{"compound": "WMo3S8", "space_group": "Pmm2", "system": "+2% equibiaxial strain in (010)", "method": "PBE+D3(BJ)", "hole effective mass (harmonic mean over directions) [m_0]": 0.627, "strain energy per atom [meV/atom]": 11.93, "half-trace of the in-plane stress tensor (compression negative) [GPa]": 5.446}
{"compound": "Ni3TeO6", "space_group": "R3", "system": "-1% biaxial strain in the (0001) plane", "method": "DFT-PBEsol", "remark": "doubtful: the gap is so narrow that the bands may be inverted", "hole effective mass (harmonic mean over directions) [m_0]": 2.514}
{"compound": "Ni3Sn2Bi2", "space_group": "C2/m", "system": "+3% equibiaxial strain in (001)", "method": "DFT-PBEsol", "theoretical band gap [eV]": 0.00}
{"compound": "Ni2PdSn", "space_group": "Fm-3m", "method": "DFT-r2SCAN", "near-Fermi-level density of states (DOS, window half-width ≈ 0.2 eV) [states/eV per atom]": 0.558, "average band velocity magnitude at E_F [10⁵ m/s]": 6.058}
{"compound": "YSc3AlN5", "space_group": "R3m", "method": "DFT-PBE", "calculated density [g/cm^3]": 4.624, "average nearest-neighbor distance [Å]": 2.240, "a-axis length [Å]": 3.199, "lattice parameter c [Å]": 38.99, "mean distance between the aluminum site and the 6 closest atoms [Å]": 2.165}
{"compound": "Ba2TiRuO6", "space_group": "Amm2", "system": "+1.5% biaxial strain in the (001) plane", "method": "PBEsol+U", "remark": "doubtful", "near-Fermi-level density of states (DOS, window half-width ≈ 0.2 eV) [states/eV per atom]": 0.392, "spin polarization around the Fermi energy [%]": 11.26, "maximum site-projected spin moment [μB]": 0.233, "strain energy per atom [meV/atom]": 5.821, "half-trace of the in-plane stress tensor (compression negative) [GPa]": 5.045}
{"compound": "titanium(III) oxyfluoride (TiOF)", "space_group": "R-3m", "method": "AM05", "magnetic moment [μ_B/atom]": 0.33}
{"compound": "YSc2InN4", "space_group": "Cmme", "method": "DFT-PBE", "electron effective mass [m_0]": 0.27}